Compound; Case; Method; Remark; Surface energy σ (mean of both faces) [J m⁻²]; Excess energy over the monoclinic bulk crystal (space group P21/c) [meV per cation]; Absolute value of the vacuum-level discontinuity across the film [eV]
free-standing HfO2 slab (parent phase: tetragonal P42/nmc, orientation: (112), cation layers: 8); indexed on a 3.6 × 3.6 × 5.2 Å cell, bare; PBEsol on r2SCAN+rVV10 geometries; "not checked against measurements; it may have no barrier to the lower form; only metastable"; 1.70; 618.1; 0.02
a free-standing (112) film of 5 cation layers cut from tetragonal (P42/nmc) ZrO2; indexed on a 3.6 × 3.6 × 5.2 Å cell, bare, held to its symmetry; HSE06 on r2SCAN+rVV10 geometries; "not checked against measurements; keeps its phase only while its symmetry is held"; 1.65; 856.7; 0.00